Calculated properties

Q: What does DFT-r2SCAN give for MgPd2Au2 (space group C2/m, no. 12)?
A: The mean atoms-in-molecules (AIM) charge on Mg is 1.63 e, the mean atoms-in-molecules (AIM) charge on Pd is -0.32 e and the mean atoms-in-molecules (AIM) charge on Au is -0.50 e.